Computed values

DFT (LDA) run on tetragonal Zn3Zr (space group I4/mmm), in the ZrAl3 lattice finished: calculated band gap = 0.00 eV
HSE06@PBE run on cubic BaO6SrZr2 (space group Fm-3m), at 4 gigapascals finished: calculated minimum direct band gap = 5.196 eV